Simulation summary

NiNdSi₂ [Cmcm, orthorhombic]; r²SCAN; neodymium 5d density of states at the Fermi energy per eV per neodymium atom 0.55; nickel 3d density of states at the Fermi energy per eV per nickel atom 0.41; silicon 3p density of states at the Fermi energy per eV per silicon atom 0.22
Sc₂TmCs₃Te₆ [C2/m, monoclinic]; r2SCAN+rVV10; volume 36.2 Å³ per atom
Ba2GaBiP [P21/m]; r2SCAN+rVV10; L* 62; CIELAB a* 1; CIELAB yellow-blue coordinate b* -7; C* value in CIELAB color space 7
GaCaGe [P6₃/mmc, hexagonal]; r²SCAN; 4s-projected electron count per Ga site in the occupied bands 1.2; gallium 4s band centre (filled states only, Fermi level at zero) -7.22 eV; 4p-projected electron count per Ga site in the occupied bands 2.4; gallium 4p band centre (filled states only, Fermi level at zero) -3.70 eV; 4s-projected electron count per Ge site in the occupied bands 1.4; germanium 4s band centre (filled states only, Fermi level at zero) -9.10 eV
HfHg₃Se₂Cl₆ [P2₁/c, monoclinic]; r2SCAN+SOC; hole-band spin splitting 0.00 meV; coefficient α of the SOC-induced valence-band spin splitting 0.00 eV Å; spin splitting ΔCB 0.00 meV; spin-splitting coefficient α for conduction electrons 0.00 eV Å
NpPb₂Tl₂O₆ [C2/m, monoclinic]; r2SCAN+U; volume 20.2 Å³ per atom
NpNa₅Te₄ [Immm, orthorhombic]; r2SCAN+rVV10; net magnetic moment μ 0.00 μB/atom
InBa₂Ge₃ [Cm, monoclinic]; r²SCAN; imaginary dielectric function ε2 (interband only) at 0.5 eV 18; imaginary dielectric function ε2 (interband only) at 0.75 eV 13; imaginary dielectric function ε2 (interband only) at 1 eV 9.7; imaginary dielectric function ε2 (interband only) at 1.25 eV 10; imaginary dielectric function ε2 (interband only) at 1.5 eV 10; imaginary dielectric function ε2 (interband only) at 2 eV 13
ZnMnSe₂O₈ [I4̄m2, tetragonal]; r2SCAN+U; mean Bader charge on zinc atoms 1.52 e; mean Bader charge on manganese atoms 1.66 e; mean Bader charge on selenium atoms 2.96 e; mean Bader charge on oxygen atoms -1.14 e
SnSr₂GeN [P2₁/m, monoclinic]; r2SCAN+rVV10; mean Bader charge on strontium atoms 1.40 e; mean Bader charge on tin atoms -0.82 e; mean Bader charge on germanium atoms -0.23 e; mean Bader charge on nitrogen atoms -1.75 e
Rb4PbU3S12 [Im-3m]; r2SCAN+rVV10; volume 28.2 Å³ per atom
SnGa₃Rh₄ [I4/mmm, tetragonal]; r²SCAN; optical dielectric constant (real part, 633 nm) 2.7; imaginary part of the dielectric function at 633 nm 16
PuAcYO₆ [P3̄1c, trigonal]; r²SCAN; conduction-band effective mass 25.00 mₑ
Sr3Ga2SbO9 [P-3m1]; r²SCAN; volume 12.1 Å³ per atom
Pd₃NiSb₂ [Ibam, orthorhombic]; r²SCAN; 5p-projected electron count per Sb site in the occupied bands 3.3; antimony 5p band centre (filled states only, Fermi level at zero) -4.26 eV
Ga₂Cu₄Y₃ [C2/m, monoclinic]; r²SCAN; worst-axis ρ0λ 20.2 ×10⁻¹⁶ Ω m²
Sn₃CuPd₁₂ [P4/mmm, tetragonal]; r²SCAN; spectral reflectance R(λ) at 450 nm 61 %; spectral reflectance R(λ) at 550 nm 62 %; spectral reflectance R(λ) at 633 nm 64 %; spectral reflectance R(λ) at 650 nm 65 %
NbTl₂OCl₅ [I4mm, tetragonal]; r2SCAN+rVV10 shifted to the HSE06 gap; photon energy at which the direct absorption coefficient reaches 1 μm⁻¹ 3.55 eV; calculated optical absorption onset relative to Eg 0.55 eV; photon energy at which the direct absorption coefficient reaches 10 μm⁻¹ 4.07 eV; optical absorption coefficient for vertical transitions at a wavelength of 589 nm 0.00 per μm; ideal solar cell efficiency for a 0.5 μm thick absorber with direct absorption only 1.1 %
V₅Zr₅Si₆ [Amm2, orthorhombic]; r²SCAN; net magnetic moment μ 0.08 μB/atom
Al₈Ag₄Y [I4/mmm, tetragonal]; r²SCAN; wavelength of the dip in R(λ) 660 nm; reflectance at the dip 64 %
SnNiMg₂ [P6₃/mmc, hexagonal]; r²SCAN; nickel 3d density of states at the Fermi energy per eV per nickel atom 0.31; tin 5s density of states at the Fermi energy per eV per tin atom 0.017; tin 5p density of states at the Fermi energy per eV per tin atom 0.41
K₆SI₂Cl₂ [C2/m, monoclinic]; r2SCAN+rVV10; energy above the convex hull 59 meV/atom; E_coh per atom 3.02 eV/atom; density ρ 2.24 g/cm3; energy of formation including the spin-orbit interaction -1.729 eV/atom
YAgOTe [P4/nmm]; r²SCAN; O NQCC (absolute value) 0.034 MHz; highest O NQR frequency 0.010 MHz; EFG tensor eigenvalue Vzz for Te 25.4 ×10²¹ V/m²; ηQ(Te) 0.00
PtPbH₂F₈ [C2/m, monoclinic]; r2SCAN+rVV10; 6s-projected electron count per Pb site in the occupied bands 1.9; lead 6s band centre (filled states only, valence band top at zero) -5.72 eV; 6p-projected electron count per Pb site in the occupied bands 0.6; lead 6p band centre (filled states only, valence band top at zero) -4.50 eV; 5d-projected electron count per Pt site in the occupied bands 7.4; platinum 5d band centre (filled states only, valence band top at zero) -3.42 eV